DFT results

monoclinic La2Si2O7(001) covered by orthorhombic Fe3C(010) was studied in r2SCAN+rVV10 (remark: this method failed a lab check: work of separation), where its interface separation energy equals 1.44 J m-2.
Pd(001) deposited on MoSi2(110) was studied in r2SCAN+rVV10 (remark: this method failed its lab check), where its work of interfacial separation per unit area equals 4.37 J m-2, its work of adhesion (lesser of the work of separation and twice the metal surface energy) equals 4.20 J m-2 and its wetting angle equals 0 degrees.
rhombohedral Bi2Te3(0001) covered by hexagonal Nb4AlC3(0001) was studied in r2SCAN+rVV10 (remark: this method failed a lab check: work of separation), where its interface separation energy equals 2.14 J m-2.
Within r2SCAN+rVV10, I4/mmm TiAl3(101) on R-3m RbDyO2(10-14) (remark: this method failed a lab check: work of separation) is found to have an interface separation energy of 1.16 J m-2.
Within r2SCAN+rVV10, tetragonal Ti4O5(100) covered by hexagonal Nb3S4(11-20) is found to have an interface separation energy of 1.66 J m-2, a shortest interatomic distance across the interface of 2.19 Å and a contact potential difference Φ(Nb3S4) − Φ(Ti4O5) of 1.91 eV.
Within r2SCAN+rVV10, Cmc21 BaZnF4(110) on C2/c Nb2O5(100) is found to have an interface separation energy of 1.03 J m-2, a shortest interatomic distance across the interface of 1.97 Å and an interface dipole (ID) of -0.86 eV.
Cr(110) deposited on SrHfO3(001) was studied in r2SCAN+rVV10 (remark: this method failed a lab check: a work of adhesion's change between two substrates), where its work of interfacial separation per unit area equals 2.01 J m-2, its work of adhesion (lesser of the work of separation and twice the metal surface energy) equals 2.01 J m-2 and its wetting angle equals 111 degrees.
Within r2SCAN+rVV10, anosovite-type Ta3N5(110) covered by HfO2(010) [Pbca] is found to have an interface separation energy of 1.90 J m-2, a shortest interatomic distance across the interface of 2.05 Å and an interface dipole (ID) of -0.14 eV.